According to r2SCAN with HSE06 band edges, an Ag vacancy defect in AgNa₃O₂ (No. 72) (remark: further charges may be stable) has a FWHM at 300 K of the luminescence from electron capture by a centre of charge 0 of 0.42 eV. At the HSE06 hybrid DFT level, a P–Si defect pair (P_In–Si_In) in InP shows a pairing energy (positive means attraction) for P_In²⁺ + Si_In⁺ ⇌ (P_In-Si_In)³⁺ of -0.70 eV, a pairing energy (positive means attraction) for P_In⁺ + Si_In⁺ ⇌ (P_In-Si_In)²⁺ of -0.02 eV and a pairing energy (positive means attraction) for P_In⁰ + Si_In⁺ ⇌ (P_In-Si_In)⁺ of 0.57 eV. According to r2SCAN meta-GGA, a (001) slab of Bi₂BaF₈ (No. 12) (top layer a half-occupied layer of BaF₂, then F, from the bulk band edges) has an electron affinity of 1.89 eV. At the r2SCAN+rVV10 level, orthorhombic CuGeO₃ (No. 51) shows a minimum germanium–oxygen bond distance d_min of 1.75 Å and a minimum copper–oxygen bond distance d_min of 1.93 Å. At the r2SCAN meta-GGA level, a (101̄1) slab of AlCuNiLa (No. 160) (top layer a half-occupied layer of Al, then Ni and, on the other side, top layer a half-occupied layer of Al, then Cu) shows a mean E_surf of 1.46 J/m^2 and a mean direction-averaged surface stress (tensile positive) of 1.1 N/m. At the r2SCAN with HSE06 band edges level, a P vacancy defect in ordered chalcopyrite SnZnP₂ (growth conditions most conducive to defect formation) shows an energy of formation for net charge +1 with the electron chemical potential at the VBM of 0.97 eV, an energy of formation for net charge 0 with the electron chemical potential at the VBM of 1.48 eV and an energy of formation for net charge -1 with the electron chemical potential at the VBM of 2.41 eV. At the r2SCAN with HSE06 band edges level, a substitutional Si impurity at the P site in beta-CdP₂ (No. 96) (Wyckoff site 8b, x = 0.19, y = 0.71, z = 0.43) shows a (+/0) donor level above the valence band of 0.27 eV, a (+/0) donor level below the conduction band of 1.88 eV, a (0/-) acceptor level above the valence band of 0.73 eV and a (0/-) acceptor level below the conduction band of 1.41 eV. According to HSE06 hybrid DFT, Cl on C's site next to Si on C's site in 4H-SiC (P63mc) has a pairing energy (positive means attraction) for Cl_C³⁺ + Si_C⁰ ⇌ (Cl_C-Si_C)³⁺ of 0.04 eV, a pairing energy (positive means attraction) for Cl_C²⁺ + Si_C⁰ ⇌ (Cl_C-Si_C)²⁺ of 0.02 eV, a pairing energy (positive means attraction) for Cl_C⁺ + Si_C⁰ ⇌ (Cl_C-Si_C)⁺ of 0.00 eV, a pairing energy (positive means attraction) for Cl_C⁰ + Si_C⁰ ⇌ (Cl_C-Si_C)⁰ of -0.07 eV and a pairing energy (positive means attraction) for Cl_C⁻ + Si_C⁰ ⇌ (Cl_C-Si_C)⁻ of -0.06 eV. At the r2SCAN meta-GGA level, a (201̄) slab of Ag₂Ca₆Sr (No. 12) (top layer Ca, then Ca and Ca) shows a mean in-plane tensile surface stress of 0.3 N/m. According to r2SCAN meta-GGA, a (110) slab of Hf₂Sc₃Si₄ (No. 92) (top layer Sc₅Si₄, then 2 Si) has an outward relaxation of surface Si atoms relative to the slab center of 0.04 Å. At the r2SCAN with HSE06 band edges level, a substitutional Si impurity at the B site in Ba₂BO₃Br (No. 164) (growth conditions most conducive to defect formation) shows a defect formation enthalpy with the Fermi energy at midgap of 1.22 eV. At the r2SCAN meta-GGA level, the Al_Ni + Ni_Al antisite pair in Al₄Ni₃ (No. 230) (charge: 0) shows an energy required to interchange two atoms on nearby lattice sites of 2.52 eV. According to r2SCAN meta-GGA, a (001) slab of AlCa₃P₃ (No. 62) (top layer a half-occupied layer of Ca, then Ca) has an outward relaxation of surface Ca atoms relative to the slab center of -0.31 Å. According to r2SCAN meta-GGA, a (0001) slab of D019 Ir₃Mo (top layer Ir3Mo, then Ir3Mo) has an E_surf of 2.73 J/m^2. At the r2SCAN with HSE06 band edges level, a substitutional N impurity at the O site in pyrochlore Hf₂La₂O₇ (8a (0.12, 0.12, 0.12)) shows a zero-phonon line for electron capture in charge state 0 of 4.42 eV, a Franck–Condon relaxation energy on electron trapping by the 0 charge state of 0.88 eV, an average phonon energy ⟨ħω⟩ for electron trapping at a defect of charge 0 of 55 meV, a lower-bound Huang-Rhys factor for capture of an electron by the defect with charge 0 of 16.1, a classical CC-diagram barrier to nonradiative electron trapping by a defect of charge 0 of 3.55 eV and an emission peak energy for radiative electron capture in charge state 0 of 3.54 eV. According to r2SCAN meta-GGA, a neutral Zr vacancy in Zr2Ni2In (P4/mbm) (Zr-rich) has a formation energy of 3.75 eV.